First-principles data

r2SCAN+rVV10 predicts that the reaction O-SiH3* + H2O → O-SiH2(OH)* + H2 (co-reactant's ligand exchange; following O-H* + SiH3(NiPr2) → O-SiH3* + HNiPr2; the grafted Si is bonded to one O of the surface) on hydroxylated α-Al2O3(0001), with 15.3 bridging OH per nm² (1.37 nm² cell) has a theoretical E_gap (thin slab, incl. surface states, before reaction) of 5.12 eV, a theoretical electronic gap of the thin slab model with its surface states in the TS structure of 4.67 eV and a theoretical thin-slab band gap including surface states after the reaction and removal of any gaseous product of 5.26 eV.